Calculated properties

gaseous InBr3(C2H4), name: tribromo(ethylene)indium; ωB97M-V//ωB97X-D3(BJ); anion total energy change from the neutral's equilibrium geometry to its own (a weakly bound complex of fragments) -1.35 eV